DFT results

Calculations on MoAlB4 (P6/mmm) (-2.4% uniaxial strain along [1-100]) with GGA-PBEsol yield a computed band gap Eg of 0.00 eV.
Calculations on Y₂Ge₂O₇ (No. 12) (biaxially strained by +1% in the (001) plane) with r²SCAN yield a softest optical mode frequency at q = 0 (negative if unstable) of 39.33 cm⁻¹.
With PET-MAD-S 1.6 (machine-learned potential), we obtain for W4Mo2C3Si3 (P3m1) (remark: without LO-TO splitting) a highest optical phonon frequency at Γ of 737 cm⁻¹.
With r²SCAN, we obtain for AgCu (No. 166) a (ρλ)_ab of 7.623 10⁻¹⁶ Ω m² and a (ρλ)_c of 8.133 10⁻¹⁶ Ω m².